First-principles data

| formula | system | functional | remark | saddle-point distance R(Cl···H) of the bond formed in the reaction [Å] | TS bond length of the scissile P-H bond [Å] | TS bond length of the scissile Ga-Cl bond [Å] |
|---|---|---|---|---|---|---|
| otherwise clean GaP(110) | reaction Cl* + H* → HCl(g) (recombinative desorption) at two top atoms that face each other across a trough (Ga-Cl and P-H), 1.25 nm² cell | r²SCAN+rVV10 | the saddle may be that of another motion | 1.28 | 3.69 | 2.77 |